First-principles data

Ni2Ge (Pnma), (100) surface
functional: RPBE
RPBE molecular adsorption energy of NH₃: -0.72 eV

(011) HfZrO surface (P2₁/c)
functional: RPBE
RPBE molecular adsorption energy of NH₃: -0.76 eV